First-principles data

- HgCdSe2 (P3m1), (11-20) surface, 6.6 Å film: PBE+D4 (remark: doubtful: it includes the strain energy of another functional's geometry) surface energy σ 0.34 J m⁻²